{"formula": "TaN/GaN/TaN stack in short circuit ((0001)-oriented wurtzite film, N-terminated (111) electrodes)", "case": "8 cation planes thick, rock-salt TaN strained to fit the film, abrupt single-domain model", "xc": "PBEsol with a finer k-mesh on r2SCAN+rVV10 geometries", "remark": "the same calculation in HSE06 missed its lab check; an electrode reconstructed; in GaN, electron barriers came out too high and hole barriers too low", "EC − EF at the interface that the polarisation points away from [eV]": 0.91, "n-type Schottky barrier with polarisation pointing towards the interface [eV]": 0.61, "depth of the valence-band maximum below the electrode Fermi level (P away from the interface) [eV]": 1.01, "depth of the valence-band maximum below the electrode Fermi level (P toward the interface) [eV]": 1.32}
{"formula": "zero-bias junction of FE Hf₀.₅Zr₀.₅O₂(001) (Pca2_1) with Ti-terminated TiN(111) on both sides", "case": "8 cation planes thick, ordered alloy, rock-salt TiN strained to fit the film, abrupt single-domain model, polarization counted from cubic fluorite, with 1/2 N added for each outermost cation at its top interface, polarized away from the top interface", "xc": "spin-polarized r2SCAN+rVV10 on geometries relaxed without spin", "remark": "the same calculation in HSE06 missed its lab check; the film became distorted at an interface", "EC − EF at the interface that the polarisation points away from [eV]": 1.10, "n-type Schottky barrier with polarisation pointing towards the interface [eV]": 0.48, "depth of the valence-band maximum below the electrode Fermi level (P away from the interface) [eV]": 3.48, "depth of the valence-band maximum below the electrode Fermi level (P toward the interface) [eV]": 4.09}
{"formula": "zero-bias junction of FE HfO₂(001) (Pca2_1) with Ti-terminated TiN(111) on both sides", "case": "6 cation planes thick, rock-salt TiN strained to fit the film, abrupt single-domain model, polarization counted from cubic fluorite", "xc": "RPBE on r2SCAN+rVV10 geometries", "remark": "the same calculation in HSE06 missed its lab check; the film is so thin that its interfaces distort its middle", "EC − EF at the interface that the polarisation points away from [eV]": 1.04, "n-type Schottky barrier with polarisation pointing towards the interface [eV]": 1.13, "depth of the valence-band maximum below the electrode Fermi level (P away from the interface) [eV]": 3.51, "depth of the valence-band maximum below the electrode Fermi level (P toward the interface) [eV]": 3.42}
{"formula": "a shorted capacitor of polar (Pca21) ZrO2 (111) between Si-ended NiSi2(111) electrodes", "case": "6 cation planes thick, fluorite-type NiSi2 strained to fit the film, abrupt single-domain model, polarization counted from cubic fluorite", "xc": "PBEsol on r2SCAN+rVV10 geometries", "remark": "the same calculation in HSE06 missed its lab check; the electrode is strained by up to 5.6%", "EC − EF at the interface that the polarisation points away from [eV]": 0.67, "n-type Schottky barrier with polarisation pointing towards the interface [eV]": 1.02, "depth of the valence-band maximum below the electrode Fermi level (P away from the interface) [eV]": 3.17, "depth of the valence-band maximum below the electrode Fermi level (P toward the interface) [eV]": 2.82}
{"formula": "short-circuited Al(110)/Pca2_1-Hf₀.₅Zr₀.₅O₂(001)/Al(110) heterostructure", "case": "8 cation planes thick, ordered alloy, fcc Al strained to fit the film, abrupt single-domain model, polarization counted from cubic fluorite", "xc": "r2SCAN+rVV10", "remark": "the same calculation in HSE06 missed its lab check; the electrode is strained by up to 6.9%; an electrode reconstructed", "EC − EF at the interface that the polarisation points away from [eV]": 1.01, "n-type Schottky barrier with polarisation pointing towards the interface [eV]": 1.31, "depth of the valence-band maximum below the electrode Fermi level (P away from the interface) [eV]": 3.61, "depth of the valence-band maximum below the electrode Fermi level (P toward the interface) [eV]": 3.31}
{"formula": "short-circuited Pt(001)/PbTiO₃(001)/Pt(001) capacitor with a tetragonal P4mm film", "case": "17 cation planes thick, ending in PbO, fcc Pt strained to fit the film, single domain, with Ba in place of all the outermost cations at its top interface, polarized toward the top interface", "xc": "PBEsol with a finer k-mesh on r2SCAN+rVV10 geometries", "remark": "the same calculation in HSE06 missed its lab check; carriers spilled into the film in r2SCAN+rVV10, so barriers and fields reflect a pinned band edge, not the interface", "EC − EF at the interface that the polarisation points away from [eV]": 1.02, "n-type Schottky barrier with polarisation pointing towards the interface [eV]": -0.08, "depth of the valence-band maximum below the electrode Fermi level (P away from the interface) [eV]": 0.62, "depth of the valence-band maximum below the electrode Fermi level (P toward the interface) [eV]": 1.72}
{"formula": "short-circuited LaNiO₃(001)/wurtzite AlN(0001)/LaNiO₃(001) capacitor with LaO-terminated electrodes", "case": "8 cation planes thick, cubic perovskite LaNiO3 strained to fit the film, abrupt single-domain model", "xc": "HSE06 band edges on the r2SCAN+rVV10 line-up", "remark": "this method missed its lab check; an electrode reconstructed; a band edge is near the Fermi level in r2SCAN+rVV10, so carriers may spill into the film", "EC − EF at the interface that the polarisation points away from [eV]": 4.68, "n-type Schottky barrier with polarisation pointing towards the interface [eV]": 0.27, "depth of the valence-band maximum below the electrode Fermi level (P away from the interface) [eV]": 0.83, "depth of the valence-band maximum below the electrode Fermi level (P toward the interface) [eV]": 5.24}
{"formula": "wurtzite-phase Ga₀.₆₇Sc₀.₃₃N (0001) layer between two grounded Mo-terminated MoN (0001) contacts", "case": "8 cation planes thick, ordered alloy with zigzag chains of the rarer cation, NiAs-type MoN strained to fit the film, single domain", "xc": "RPBE on r2SCAN+rVV10 geometries", "remark": "the same calculation in HSE06 missed its lab check; an interface reacted", "EC − EF at the interface that the polarisation points away from [eV]": 0.98, "n-type Schottky barrier with polarisation pointing towards the interface [eV]": 0.99, "depth of the valence-band maximum below the electrode Fermi level (P away from the interface) [eV]": 2.16, "depth of the valence-band maximum below the electrode Fermi level (P toward the interface) [eV]": 2.16}
{"formula": "Ti(0001)/w-GaN(0001)/Ti(0001) junction in short circuit", "case": "8 cation planes thick, hcp Ti strained to fit the film, single domain", "xc": "RPBE on r2SCAN+rVV10 geometries", "remark": "the same calculation in HSE06 missed its lab check; an electrode reconstructed; an interface reacted; carriers spilled into the film in r2SCAN+rVV10, so barriers and fields reflect a pinned band edge, not the interface; in GaN, electron barriers came out too high and hole barriers too low", "EC − EF at the interface that the polarisation points away from [eV]": -0.14, "n-type Schottky barrier with polarisation pointing towards the interface [eV]": 1.06, "depth of the valence-band maximum below the electrode Fermi level (P away from the interface) [eV]": 2.12, "depth of the valence-band maximum below the electrode Fermi level (P toward the interface) [eV]": 0.93}
{"formula": "a shorted capacitor of wurtzite Al0.67Sc0.33N (0001) between Al(111) electrodes", "case": "8 cation planes thick, ordered alloy with zigzag chains of the rarer cation, fcc Al strained to fit the film, abrupt single-domain model, with 1 N removed and 1 O added for each outermost cation at its top interface, polarized away from the top interface", "xc": "PBEsol with a finer k-mesh on r2SCAN+rVV10 geometries", "remark": "the same calculation in HSE06 missed its lab check", "EC − EF at the interface that the polarisation points away from [eV]": 0.41, "n-type Schottky barrier with polarisation pointing towards the interface [eV]": 0.87, "depth of the valence-band maximum below the electrode Fermi level (P away from the interface) [eV]": 2.50, "depth of the valence-band maximum below the electrode Fermi level (P toward the interface) [eV]": 2.04}
{"formula": "metal–ferroelectric–metal stack (P4mm KNbO₃ (001) film, IrAl (001) electrodes with Ir termination, short-circuited)", "case": "17 cation planes thick, ending in NbO2, CsCl-type IrAl strained to fit the film, abrupt single-domain model", "xc": "HSE06 band edges on the r2SCAN+rVV10 line-up", "remark": "this method missed its lab check; the electrode is strained by up to 6.1%; sensitive to the k-mesh; carriers spilled into the film in r2SCAN+rVV10, so barriers and fields reflect a pinned band edge, not the interface", "EC − EF at the interface that the polarisation points away from [eV]": 0.34, "n-type Schottky barrier with polarisation pointing towards the interface [eV]": -0.31, "depth of the valence-band maximum below the electrode Fermi level (P away from the interface) [eV]": 2.57, "depth of the valence-band maximum below the electrode Fermi level (P toward the interface) [eV]": 3.21}
{"formula": "a shorted capacitor of wurtzite AlN (0001) between WSi2(110) electrodes", "case": "8 cation planes thick, tetragonal WSi2 strained to fit the film, abrupt single-domain model", "xc": "TASK on r2SCAN+rVV10 geometries", "remark": "the same calculation in HSE06 missed its lab check; an electrode reconstructed", "EC − EF at the interface that the polarisation points away from [eV]": 3.50, "n-type Schottky barrier with polarisation pointing towards the interface [eV]": 3.84, "depth of the valence-band maximum below the electrode Fermi level (P away from the interface) [eV]": 2.51, "depth of the valence-band maximum below the electrode Fermi level (P toward the interface) [eV]": 2.17}
{"formula": "metal–ferroelectric–metal stack (P4mm PbTiO₃ (001) film, RhAl (001) electrodes with Rh termination, short-circuited)", "case": "16 cation planes thick, ending in TiO2 below and PbO above, CsCl-type RhAl strained to fit the film, abrupt single-domain model, polarized toward the top interface", "xc": "PBEsol with a finer k-mesh on r2SCAN+rVV10 geometries", "remark": "the same calculation in HSE06 missed its lab check; the electrode is strained by up to 7.8%", "EC − EF at the interface that the polarisation points away from [eV]": 0.83, "n-type Schottky barrier with polarisation pointing towards the interface [eV]": 0.55, "depth of the valence-band maximum below the electrode Fermi level (P away from the interface) [eV]": 0.85, "depth of the valence-band maximum below the electrode Fermi level (P toward the interface) [eV]": 1.14}
{"formula": "short-circuited Pt(001)/BaTiO₃(001)/Pt(001) capacitor with a tetragonal P4mm film", "case": "17 cation planes thick, ending in BaO, at -3% biaxial strain, fcc Pt strained to fit the film, single domain", "xc": "spin-polarized r2SCAN+rVV10 on geometries relaxed without spin", "remark": "the same calculation in HSE06 missed its lab check; an interface reacted", "EC − EF at the interface that the polarisation points away from [eV]": 0.51, "n-type Schottky barrier with polarisation pointing towards the interface [eV]": 0.81, "depth of the valence-band maximum below the electrode Fermi level (P away from the interface) [eV]": 1.81, "depth of the valence-band maximum below the electrode Fermi level (P toward the interface) [eV]": 1.50}
{"formula": "a shorted capacitor of tetragonal (P4mm) KNbO3 (001) between Pd(001) electrodes", "case": "16 cation planes thick, ending in NbO2 below and KO above, fcc Pd strained to fit the film, abrupt single-domain model, polarized toward the top interface", "xc": "LDA on r2SCAN+rVV10 geometries", "remark": "the same calculation in HSE06 missed its lab check; carriers spilled into the film in r2SCAN+rVV10, so barriers and fields reflect a pinned band edge, not the interface", "EC − EF at the interface that the polarisation points away from [eV]": -0.16, "n-type Schottky barrier with polarisation pointing towards the interface [eV]": 0.31, "depth of the valence-band maximum below the electrode Fermi level (P away from the interface) [eV]": 1.69, "depth of the valence-band maximum below the electrode Fermi level (P toward the interface) [eV]": 1.22}
{"formula": "TiC/AlN/TiC stack in short circuit ((0001)-oriented wurtzite film, C-terminated (111) electrodes)", "case": "8 cation planes thick, rock-salt TiC strained to fit the film, abrupt single-domain model", "xc": "TASK on r2SCAN+rVV10 geometries", "remark": "the same calculation in HSE06 missed its lab check", "EC − EF at the interface that the polarisation points away from [eV]": 2.01, "n-type Schottky barrier with polarisation pointing towards the interface [eV]": 5.05, "depth of the valence-band maximum below the electrode Fermi level (P away from the interface) [eV]": 4.06, "depth of the valence-band maximum below the electrode Fermi level (P toward the interface) [eV]": 1.02}